Simulation summary

[r2SCAN+rVV10] Ag5TiS4 in P-1: theoretical VBM–CBM gap = 0.1 eV
[r2SCAN+rVV10] MgBeSe2 in P2/m: theoretical VBM–CBM gap = 2.5 eV
[HSE06 hybrid DFT] ZnIn2P2Te in P-3m1: theoretical VBM–CBM gap = 0.7 eV
[vdW-DF-cx] silicon disulfide in R-3m: theoretical VBM–CBM gap = 1.1 eV